Computed values

(2×1)-reconstructed Ge(100) with one H on every dimer atom after H→Br exchange of 4.7 per nm², reaction H(surface) + HBr(g) → Br(surface) + H2(g), periodic surface cell, 1.28 nm² in area / rev-vdW-DF2//r2SCAN+rVV10 (remark: r2SCAN+rVV10 missed its lab check on metals) / mean energy change of the reaction on going from zero to this coverage -0.85 eV / average reaction energy from 3.1 per nm² to this coverage -0.78 eV